crystal, space group, case, method, remark, vertical photoluminescence energy for electron capture at charge -2 [eV], vertical photoionisation energy for electron release from charge state -3 [eV]
monoclinic HfO2, No. 14, "pair made of calcium at the hafnium position and a hydrogen interstitial (Ca_Hf–H_i), N↑ − N↓ equivalent to 1 μB at q = -2 and 0 μB at q = -3, higher-lying local minimum at q = -2", DD-r²SCAN, one charge is never the lowest (negative U); the pair isn't bound at some charges; such values missed their lab check, 0.80, 4.86